Relaxed structures from a DFT study of Cl on O's site next to Nb on Zr's site in ZrO2 (P21/c); on the O site with 3 Zr at a mean 2.09 Å

They can include metastable forms, forms that only their symmetry keeps from distorting, and reference structures, such as a clean host or a free molecule. Many lattices were held, and may come from another functional. Learned potentials proposed many of the starting structures, and made any amorphous part.

A supercell with the defect (1 Cl, 1 Nb, 95 O and 47 Zr atoms, net moment 2 μB), relaxed in HSE06:
144
Lattice="-4.2917 -10.4497 -5.2508 4.2917 -10.4497 5.2508 -11.1685 5.2249 5.2802" pbc="T T T"
Zr -3.39 -10.229 -3.73
O -4.968 -9.104 -2.732
O -4.498 -11.776 -2.501
O -4.5 -6.588 -2.508
O -2.637 -14.795 -1.806
O -7.81 -9.601 -1.78
O -2.627 -9.561 -1.836
O -2.661 -4.423 -1.806
Zr -6.067 -10.661 -1.524
Zr -6.048 -5.434 -1.525
Zr -3.825 -13.264 -1.103
Zr -8.968 -8.055 -1.083
Zr -3.817 -8.062 -1.096
O -2.129 -17.449 -0.819
O -7.247 -12.18 -0.809
O -2.094 -12.175 -0.799
O -12.37 -6.973 -0.786
O -7.242 -6.955 -0.806
O -2.085 -6.979 -0.795
O -0.199 -19.638 -0.082
O -5.39 -14.374 -0.115
O -0.233 -14.405 -0.127
O -10.528 -9.189 -0.092
O -5.382 -9.178 -0.111
O -0.224 -9.211 -0.126
O -10.524 -3.955 -0.098
O -0.198 -4.005 -0.105
O -5.376 -3.949 -0.12
O -4.927 -11.705 0.129
O -4.924 -6.49 0.118
O -10.063 -6.49 0.152
O -3.079 -13.91 0.819
O -8.21 -8.716 0.825
O -3.053 -8.727 0.807
O -13.331 -3.523 0.818
O -8.203 -3.491 0.82
O -3.075 -3.474 0.827
Zr -1.359 -18.077 1.124
Zr -1.346 -12.858 1.104
Zr -6.492 -12.833 1.106
Zr -11.633 -7.62 1.121
Zr -6.492 -7.615 1.106
Zr -1.351 -7.609 1.111
Zr -11.645 -2.399 1.122
Zr -6.482 -2.376 1.103
Zr -1.339 -2.381 1.074
Zr 0.888 -10.299 1.449
Zr 0.904 -15.473 1.52
Zr -9.4 -10.23 1.545
Zr -4.245 -10.226 1.541
Zr -9.392 -4.999 1.55
Zr -4.275 -4.995 1.514
Zr 0.909 -4.994 1.531
Zr -4.25 0.26 1.537
Zr -4.241 -15.412 1.573
O -2.493 -16.476 1.807
O -7.681 -11.333 1.839
O -2.511 -11.317 1.833
O -12.826 -6.117 1.847
O -7.677 -6.107 1.844
O -2.548 -6.091 1.818
O -2.515 -0.83 1.775
O -7.687 -0.893 1.853
O -5.803 -14.305 2.529
O -0.648 -14.338 2.502
O -10.968 -9.124 2.535
O -5.805 -9.097 2.518
O -0.582 -9.065 2.511
O -10.961 -3.888 2.531
O -5.832 -3.868 2.514
O -0.667 -3.853 2.506
O -5.84 1.349 2.541
O -0.205 -11.822 2.713
O -5.352 -6.563 2.743
O -5.348 -17.01 2.775
O -10.516 -11.808 2.772
O -5.351 -11.778 2.766
O -10.504 -6.583 2.771
O -0.256 -6.495 2.773
O -10.506 -1.362 2.787
O -5.356 -1.329 2.755
O -8.612 -14.78 3.432
O -8.636 -9.564 3.443
O -3.468 -9.547 3.435
O -3.527 -4.321 3.423
O -3.481 -14.77 3.453
O -8.649 -4.345 3.472
O -8.641 0.86 3.45
Zr -6.926 -10.679 3.747
Zr -1.755 -10.658 3.73
Zr -12.084 -5.452 3.726
Zr -6.919 -5.445 3.742
Zr -1.838 -5.371 3.726
Zr -6.918 -15.893 3.753
Zr -12.077 -10.679 3.751
Zr -12.074 -0.236 3.759
Zr -6.924 -0.228 3.752
Cl 1.481 -9.929 3.978
Zr 0.535 -13.294 4.147
Zr -9.838 -13.318 4.187
Zr -4.677 -13.267 4.179
Zr -9.825 -8.075 4.171
Zr -4.677 -8.048 4.157
Zr -9.835 -2.838 4.194
Zr -4.697 -2.808 4.168
Zr -9.817 2.363 4.18
Zr 0.31 -7.809 4.265
O 2.353 -12.4 4.381
O -8.118 -12.171 4.478
O -2.96 -12.148 4.463
O -8.118 -6.951 4.481
O -2.955 -6.942 4.457
O -8.119 -1.744 4.503
O -6.244 -9.182 5.144
O -1.148 -9.128 5.158
O -6.249 -3.949 5.151
O -5.782 -6.484 5.348
O -10.97 -11.718 5.391
O -5.786 -11.718 5.398
O -0.635 -11.694 5.37
O -10.929 -6.505 5.386
O -0.687 -6.422 5.409
O -10.939 -1.3 5.429
O -5.789 -1.274 5.395
O -10.83 3.899 5.427
O -3.907 -3.492 6.046
O -9.076 -8.727 6.088
O -3.944 -8.707 6.082
O -9.038 1.698 6.083
O 1.091 -8.508 6.249
O -9.087 -3.525 6.162
Zr -7.338 -7.628 6.363
Zr -2.242 -7.618 6.402
Zr -7.353 -2.406 6.397
Zr -5.115 -10.237 6.804
Zr -5.097 -5.002 6.783
O -8.544 -11.353 7.103
O -8.479 -6.089 7.13
O -3.356 -6.072 7.079
O -8.554 -0.901 7.121
O -6.695 -9.141 7.784
O -6.651 -3.899 7.788
O -6.027 -6.657 7.925
Nb -7.515 -5.59 8.982
